Calculated properties

We ran r2SCAN on TaPtAl in I4mm and found that its unscreened plasma frequency is 3.70 eV, its RMS Fermi velocity is 4.77 ×10⁵ m/s, its product of resistivity and mean free path is 20.5 ×10⁻¹⁶ Ω m², its ω_p,min is 3.68 eV, its maximum plasma frequency is 3.71 eV and its resistivity scaling figure of merit ρλ for the best axis is 17.6 ×10⁻¹⁶ Ω m².
We ran r2SCAN+U on CrSc₂F₈ in C2/m, no. 12 (remark: elastically unstable) and found that its ρ is 3.49 g/cm^3.